Calculated properties

Within TASK, SrMgSCl<sub>2</sub> (#10) (remark: doubtful) is found to have an effective mass of electrons of 0.57 m0.

Within N12, MgAg2SiTe4 (I-42m) (-1.5% uniaxial strain along [110], other dimensions held) is found to have an effective mass of electrons of 0.11 m0.

ordered Hf<sub>0.5</sub>Zr<sub>0.5</sub>O<sub>2</sub> (#115) ((001) biaxial strain, ε = +1.2%) was studied in GGA-PBEsol, where its effective mass of electrons equals 0.78 m0.

Within GGA-PBEsol, pyrochlore Lu<sub>2</sub>Pt<sub>2</sub>O<sub>7</sub> ((111)-plane biaxial strain: -3.6%, cell clamped out of plane) is found to have an effective mass of electrons of 1.11 m0.

Cd2SnZn2Te5 (Cm) (Cm order with 53% unlike pairs) was studied in r²SCAN, where its effective mass of electrons equals 0.74 m0.

ZrTiPd<sub>2</sub>Si<sub>2</sub> (#160) was studied in LDA, where its effective mass of electrons equals 0.88 m0.

Within HSE, ScSeTe (#2) is found to have an effective mass of electrons of 0.43 m0.

CsHgN3O6 (R3) was studied in r²SCAN, where its effective mass of electrons equals 0.45 m0.

Within vdW-DF-C09, PbAg2GeO4 (I222) (at 16 GPa) is found to have an effective mass of electrons of 0.69 m0.

Within optB86b-vdW, C6H18Cr2N12 (R-3) (remark: doubtful) is found to have an effective mass of electrons of 5.56 m0.

Within r²SCAN, Na2SrBe2F8 (R-3m) (+2.4% shear strain between [11-20] and [1-100]) is found to have an effective mass of electrons of 0.57 m0.

Sc2Al3BN6 (R3) (+3% biaxial strain in the (0001) plane) was studied in SOGGA, where its effective mass of electrons equals 0.91 m0.

Within revTPSS, BaPbScNbO<sub>6</sub> (#146) is found to have an effective mass of electrons of 0.82 m0.

As<sub>2</sub>S<sub>2</sub>Se (#166) ((0001) biaxial strain, ε = +0.75%) was studied in HSE06+D3, where its effective mass of electrons equals 0.19 m0.

Within GGA-PBEsol, MgScInSiO<sub>6</sub> (#146) (same cell size and shape as MgAlInSiO<sub>6</sub>) is found to have an effective mass of electrons of 0.45 m0.

K<sub>3</sub>Ag<sub>2</sub>AuAs<sub>2</sub> (#11) was studied in r²SCAN, where its effective mass of electrons equals 0.27 m0.

Within rVV10, C<sub>9</sub>H<sub>11</sub>ClN<sub>2</sub>O (#2) (remark: doubtful) is found to have an effective mass of electrons of 5.06 m0.

Pb<sub>2</sub>OF<sub>2</sub> (#137) (same cell size and shape as Sn<sub>2</sub>OF<sub>2</sub>) was studied in r²SCAN, where its effective mass of electrons equals 0.46 m0.

Within r²SCAN, ZrTi<sub>2</sub>Pt<sub>3</sub>Si<sub>3</sub> (#156) ((0001) biaxial strain, ε = +2%) is found to have an effective mass of electrons of 0.54 m0.

C<sub>14</sub>H<sub>4</sub>S<sub>12</sub> (#2) was studied in PBEsol+D3(BJ), where its effective mass of electrons equals 2.47 m0.

Cu<sub>2</sub>MnSnS<sub>4</sub> (copper manganese tin sulfide) (#42) was studied in HISS, where its effective mass of electrons equals 0.27 m0.

Within GGA-PBEsol, Mg<sub>2</sub>GeO<sub>4</sub> (magnesium orthogermanate) (#122) is found to have an effective mass of electrons of 0.35 m0.

LaLuO<sub>3</sub> (lanthanum lutetium oxide) (#156) (+1.5% uniaxial deformation along [11-20], cell otherwise fixed) was studied in GGA-PBEsol, where its effective mass of electrons equals 1.05 m0.

Within GGA-PBEsol, zinc-blende MgSe (F-43m) (+3.38% shear strain between [001] and [110]) is found to have an effective mass of electrons of 0.18 m0.

Within r2SCAN-L, LiAg<sub>2</sub>BiCl<sub>6</sub> (#146) is found to have an effective mass of electrons of 0.95 m0.

Within GLLB-SC, PtSnSe<sub>3</sub> (#12) ([100]–[010] shear strain: +5.4%) is found to have an effective mass of electrons of 0.31 m0.

Mg2CdSn3O6 (Cm) (+6.75% shear strain between [100] and [010]) was studied in MGGAC, where its effective mass of electrons equals 0.30 m0.

α-zinc pyrovanadate was studied in GGA-PBEsol (remark: doubtful), where its effective mass of electrons equals 2.54 m0.

InAl<sub>6</sub>Sb<sub>7</sub> (#146) was studied in HSEsol (remark: doubtful), where its effective mass of electrons equals 0.29 m0.

In<sub>3</sub>Al<sub>2</sub>P<sub>3</sub>As<sub>2</sub> (#160) (1 GPa) was studied in r²SCAN, where its effective mass of electrons equals 0.11 m0.

MgZn<sub>3</sub>S<sub>3</sub>Te (#156) ([0001]–[1-100] shear strain: +4.5%) was studied in GGA-PBEsol, where its effective mass of electrons equals 0.16 m0.

Within GGA-PBEsol, cubic ScPb2TaO6 (Fm-3m) is found to have an effective mass of electrons of 0.26 m0.